Calculated properties

PBEsol on HSE06 geometries gives a Si dangling bond (backed by two Si and one Ge) (charge -1; 0.1 Å into the Si0.75Ge0.25 from the Si0.75Ge0.25/SiO2 interface at the channel's upper face; nearest its centre are Si at 0.0 Å, Si at 2.4 Å and Si at 2.4 Å) in a stack of HfO2/SiO2 on Si0.75Ge0.25(001) strained to Si (remark: atoms' shifts narrowly missed their lab check; one small model of the interface; the alloy is an ordered stand-in) an initial-state Si 2p BE with the defect minus that without it, for one atom 0.0 Å from the defect center of -0.96 eV, a defect-induced ΔEB(Si 2p) (initial state, one atom 2.4 Å from the defect center, lower of 2 distinct values there) of -0.53 eV, an initial-state Si 2p BE shift due to the defect for the atom with the higher of 2 distinct values 2.4 Å from its center of -0.41 eV, an initial-state Ge 2p BE with the defect minus that without it, for one atom 2.5 Å from the defect center of -0.46 eV, an initial-state O 1s BE with the defect minus that without it, for one atom 3.4 Å from the defect center of -0.44 eV and an initial-state Si 2p BE with the defect minus that without it, for one atom 3.8 Å from the defect center of -0.30 eV. GGA-PBEsol predicts that randomly distributed O interstitials in PtSi (platinum silicide) in Pnma (12.0 for every 100 atomic sites of the perfect crystal) (remark: the perfect host distorts too; the lattice partly rebuilt itself on relaxing; a cell changed shape, which a film might not allow; not fully relaxed) has a N(EF) of 0.25 states/(eV atom). rev-vdW-DF2 predicts that the reaction Al(C2H5)2(Cp)* → Al(C2H5)(Cp)* + C2H5* on Al/Ni-terminated NiAl(110) (remark: this method missed its lab check) has a forward activation barrier from the adsorbed reactant of 0.34 eV and a transition-state energy relative to the gas-phase reactant of -1.01 eV. HSE predicts that interstitial H near the interface of pseudomorphic Si0.75Ge0.25 on Si(001) (1.3 Å into the Si from interface 1, bonded to 2 Si at charge +1, bonded to 1 Si at charge -1) (remark: one site in one model; a metastable level; this method missed its lab check; includes rebonding) has an ET,vert(-1→0) − EV(Si₀.₇₅Ge₀.₂₅) of 0.07 eV, a reorganization energy in the final charge state, q = -1 → 0 of 0.31 eV and a ΔQ (0/-1) of 5.2 amu^½ Å. r2SCAN+rVV10//rev-vdW-DF2 gives the reaction Ru(acac)2(CO)* → Ru(acac)(CO)* + acac* on Ru(10-15) (acac: acetylacetonate) (remark: this method puts whole depositions too far uphill) a ΔE of reaction with adsorbates at infinite separation of -0.96 eV. r²SCAN predicts that the P6₃mc phase of ZnO with 2.08% of its zinc atoms replaced by indium (8.8×10²⁰ cm⁻³) (neutral dopants in a periodic supercell, undoped r2SCAN lattice parameters) (remark: not checked against measurements) has a SOC correction to EF − EC in a rigid-band model of the pristine host at equal electron density of 0.000 eV. r²SCAN gives an O atom (bonded to 1 In, 1 Ga and 1 Zn; 2.84 Å from the defect) at interstitial H (charge +1; as a hydroxyl; nearest metals Ga at 2.4 Å, In at 2.5 Å, Ga at 2.7 Å, Ga at 2.8 Å and In at 3.2 Å) in amorphous In-Ga-Zn-O (In:Ga:Zn = 2:2:1) (remark: not checked against measurements; a learned potential made the glass; without the cell's charged background, about 0.2 eV higher per unit of positive charge; with the core hole its sign may differ) an initial-state O 1s core-level shift (CLS) from the mean O binding energy in the defect-free film of -0.09 eV and a ΔEB(O 1s, initial state) with respect to the same site in the defect-free cell of 0.03 eV. r2SCAN+rVV10//rev-vdW-DF2 gives BHCl₂(a) → BHCl(a) + Cl(a) on the Rh(111) facet (remark: the same calculation in rev-vdW-DF2 missed its lab check; the slab's lower magnetic state isn't used; further bonds break past the saddle) a forward activation barrier from the adsorbed reactant of 0.10 eV and a transition-state energy relative to the gas-phase reactant of -2.08 eV. transition-state theory on ωB97M-V//r2SCAN+rVV10 predicts that the reaction O-H* + SiMe3(NMe2) → O-SiMe3* + HNMe2 (SiMe3(NMe2) = (dimethylamino)trimethylsilane) on hydroxylated hexagonal La₂O₃(0001) slab with a surface OH concentration of 10.0 nm⁻² (1.20 nm² slab cell, gas phase at 10 Pa) (remark: r2SCAN+rVV10 missed its lab check on sticking probabilities; the slab has a lower form; the surface has many forms, and lower ones may exist) has a log10 of the net turnover frequency in s⁻¹ at 150 °C, neglecting competing reactions of -7.1, a log10 of the net turnover frequency in s⁻¹ at 250 °C, neglecting competing reactions of -6.4, a log10 of the net turnover frequency in s⁻¹ at 350 °C, neglecting competing reactions of -5.9 and a log10 of the net turnover frequency in s⁻¹ at 450 °C, neglecting competing reactions of -5.5. r2SCAN+rVV10 gives an m-Hf₀.₅Zr₀.₅O₂ (011) slab in vacuum (P21/c, 16 cation layers) (Hf and Zr ordered on alternating planes, unpassivated) (remark: not checked against measurements) a mean Bader charge of the cations in cation layer 1 from the higher-vacuum-level face of 2.59 e, a mean Bader charge of the cations in cation layer 2 from the higher-vacuum-level face of 2.65 e, a mean Bader charge of the cations in cation layer 3 from the higher-vacuum-level face of 2.66 e, a mean Bader charge of the cations in cation layer 4 from the higher-vacuum-level face of 2.66 e, a mean Bader charge of the cations in cation layer 5 from the higher-vacuum-level face of 2.66 e and a mean Bader charge of the cations in cation layer 6 from the higher-vacuum-level face of 2.66 e. LC-ωPBE-D3(BJ)/SMD//B3LYP-D4 gives the aqueous oxidation of the Ge-Si bond of GeH2(SiH3)-SiH3 (a cluster model of SiGe) by ClO⁻ (3 further explicit waters, etchant at 1 mol/L, one-step oxidation) (remark: this method missed its lab check) a Gibbs energy change ΔG for forming the prereaction complex from the separated reactants at 25 °C of 32.7 kJ/mol, a Gibbs energy of the transition state relative to the separated reactants (Ge-O forms, Si-O forms, Ge-Si breaks and O-Cl breaks, 25 °C) of 78.6 kJ/mol and a Gibbs free energy of the product complex relative to the separated reactants at 25 °C of -368.5 kJ/mol. ωB97M-V/SMD//B3LYP-D4 with no outer waters gives [Ba(NH₃)(OH)(H₂O)₆]+ (solvent: water) (distorted square antiprismatic, singlet) a WBI(Ba–NH3) of 0.06, a Ba–OH Wiberg bond index of 0.04, a lowest Ba–OH2 Wiberg bond index of 0.03 and a maximum Ba–OH₂ Wiberg bond index of 0.04. B3LYP-D4/C-PCM predicts that the second transition state in the aqueous cleavage of the Si-C bond of Si(OH)3-CH2NH2 (a cluster model of a low-k film, as made or after a plasma) by F⁻ (3 further explicit waters, etchant at 1 mol/L, associative path; at this point: Si-C breaks and H transfer) has a distance between the central Si and the leaving C of 2.815 Å and an imag. freq. (abs. value) of 223 cm-1. r2SCAN on r2SCAN+rVV10 geometries predicts that a Cl atom (in Cl3Hf; bonded to Hf) of the adsorbed product of the step N-H* + HfCl4 → N-HfCl3* + HCl on β-Si₃N₄ (0001) with surface densities of 6.0 nm⁻² for NH₂ and 6.0 nm⁻² for NH (adsorbed at a surface density of 0.67 × 10¹⁴ per cm²) (remark: the product may have lower forms) has an atoms-in-molecules (AIM) charge on Cl in the ground state of -0.69 e, a Bader charge on core-ionised Cl, counting the hole's positive charge of 0.05 e and an extra electrons in the adsorbate's Bader volumes with the core hole relative to the ground state (overestimate of charge transfer) of 0.23. HSE06 ΔSCF on r2SCAN geometries gives a Ga atom (with a share of the trapped electrons; neighbours O at 1.90, 1.92 and 1.97 Å; nearest metal Ga at 2.80 Å; 1.55 Å from the defect) at an O vacancy (charge 0; the missing O was bonded to 2 In and 2 Ga; nearest metals Ga at 1.5 Å, Ga at 1.7 Å, In at 2.3 Å, In at 2.4 Å and Ga at 3.4 Å) in amorphous In-Ga-Zn-O (In:Ga:Zn = 4:1:1) (remark: not checked against measurements; a learned potential made the glass; the structure isn't a minimum in HSE06) a Ga 2p binding energy relative to the average for gallium in the defect-free film of -0.23 eV. r2SCAN+rVV10//rev-vdW-DF2 gives the reaction SiF2I2* → SiF2I* + I* on Co/Si-terminated CoSi(100) (remark: the same calculation in rev-vdW-DF2 missed its lab check; the slab's lower magnetic state isn't used) a forward activation barrier from the adsorbed reactant of 0.15 eV and a transition-state energy relative to the gas-phase reactant of -1.25 eV. r²SCAN gives P63mc ZnO containing 1.2×10²¹ cm⁻³ of Al_Zn substitutional defects (2.78% of Zn sites) (without spin-orbit coupling, periodic arrangement of neutral dopant atoms, undoped bulk r2SCAN cell dimensions) (remark: not checked against measurements) a v_doped/v_undoped (band velocity at the Fermi surface, supercell folding corrected) of 1, a spectral weight retained by the unfolded band at EF of 99 %, a relative Al weight in the band's Fermi-surface states of 0.6 % and a fraction of the band on the replaced host atom prior to doping, at the Fermi surface of 1.2 %. HSE06-D3(BJ)//r2SCAN+rVV10 predicts that the reaction Cl(g) + H* → HCl(g) (abstraction by a radical) at a surface Si atom on Si(001)-(2×1):H (2.36 nm² slab cell) (remark: r2SCAN+rVV10 missed its lab check on barriers; no saddle was found; the barrier from the intact adsorbed state is unknown; the path is probably at a poor site) has a ΔE‡_overall, largest rise from any state to a subsequent one, desorption step included of 0.27 eV. r²SCAN predicts that Cr on Ge's site in diamond-cubic Ge in Fd-3m (net spin 3 μB at charge -1 and 4 μB at charge -2) (remark: one charge would lose its carrier to a band; this level is far from its measurements; such values missed their lab check) has a reorganisation energy λ for q = -1, starting at the q = -2 equilibrium geometry of 0.03 eV, a Huang–Rhys factor S for relaxation in charge state -1 from the geometry of charge state -2 of 3.0, an effective vibrational energy ħΩ of the charge -1 state along the -1/-2 configuration coordinate of 10 meV, a reorganisation energy λ for q = -2, starting at the q = -1 equilibrium geometry of 0.01 eV, a Huang–Rhys factor S for relaxation in charge state -2 from the geometry of charge state -1 of 0.68 and an effective vibrational energy ħΩ of the charge -2 state along the -1/-2 configuration coordinate of 8 meV. DFT-LDA gives charge-compensated Sr-doped tetragonal ZrO₂ (P42/nmc) with Sr on 3.12% of cation sites and vacancies on 1.56% of O sites (εxx = εyy = +1% referred to the polar phase's (111) plane, this phase's own lowest-energy orientation, one SQS realization, Zr₃₁SrO₆₃) (remark: not checked against measurements) a mean high-frequency relative permittivity of 5.49. ωB97M-V//ωB97X-D3(BJ) predicts that the gas-phase dissociation SiMe2 → SiMe + CH3 (remark: not checked against measurements) has a bond dissociation energy at 0 K of 3.22 eV. ωB97M-V//r2SCAN+rVV10 predicts that Si(OEt)4 adsorbed on bare amorphous InGaZnO4 (coverage 0.86 per nm², intact) (remark: not checked against measurements; one small patch, and a learned potential made the glass; at best metastable, as a reacted form is lower in r2SCAN+rVV10) has an adsorption energy (negative if bound) of -2.56 eV. GGA-PBEsol gives the noncentrosymmetric orthorhombic Pca2₁ polymorph of ZrO₂ ((111) film, equibiaxial strain +1%, single domain, long axis labelled 1, polarization axis labelled 3 with its sense taken from the fluorite parent) (remark: not checked against measurements) a piezoelectric coefficient e33 of -1.48 C/m2, a piezoelectric coefficient e31 of -1.90 C/m2, a piezoelectric coefficient e32 of -1.85 C/m2, a piezoelectric coefficient e15 of -0.32 C/m2 and a piezoelectric coefficient e24 of 0.79 C/m2. scalar-relativistic ωB97M-V predicts that an isolated H⁰–Zn⁰ atom pair (vs. Ecm, classical scattering on the repulsive part of V(r), lowest state found) (remark: not checked against measurements) has a σMT(E = 100 eV) of 0.763 Å², a σMT(E = 300 eV) of 0.349 Å², a σMT(E = 1000 eV) of 0.127 Å² and a σMT(E = 3000 eV) of 0.0391 Å².